DFT results

Pt2NbZn (space group P4/mmm, tetragonal) by r2SCAN meta-GGA → calculated Eg 0.00 eV
In2Ga2AsP2Sb (space group P2), at 1.5 GPa by HSEsol → calculated Eg 0.59 eV
Ge5S3Se2 (space group R-3m, rhombohedral) by WC → calculated Eg 0.00 eV
SnPb4Se2Te3 (space group R3m, rhombohedral) by r²SCAN0 → calculated Eg 1.26 eV